First-principles data

Q: What does r2SCAN+rVV10 give for the tetragonal MgSO₄(110) surface (space group I4₁/amd, #141) (t_film = 4.7 Å)?
A: The electron affinity is 2.6 eV.

Q: What does HSE06 give for the orthorhombic BaAg₂HfSe₄(001) surface (space group I222, #23) (t_film = 12.7 Å)?
A: The electron affinity is 3.4 eV.

Task: estimate the HSE06 result for the (110) surface of CdGeN2 (space group I-42d) (5.2 Å film).
Answer: electron affinity 4.0 eV

Q: What does r2SCAN-L give for the monoclinic Cs₂SiH₂F₄(010) surface (space group C2/m, #12) (t_film = 11.8 Å)?
A: The electron affinity is 1.2 eV.